Calculated properties

rearranged form of fluorinated wurtzite ZnO(10-10), with F, recoil ejection of Zn from the surface, kick along the outward normal to the Zn atom, which has 4 Zn-F and 1 Zn-O bonds to the surface and lies 1.34 Å below the highest atom, 1.34 nm² cell at 0 K by r2SCAN molecular dynamics (remark: not checked against measurements) => outward kinetic energy left to the ZnF2 once it has escaped (estimated after a recoil of 5.057 eV) 0.23 eV, outward kinetic energy left to the ZnF2 once it has escaped (estimated after a recoil of 7.668 eV) 2.30 eV, outward kinetic energy left to the ZnF2 once it has escaped (estimated after a recoil of 12.78 eV) 5.96 eV